- ZrTeS [C2/m]: HSE06 calculated monolayer band gap 0.40 eV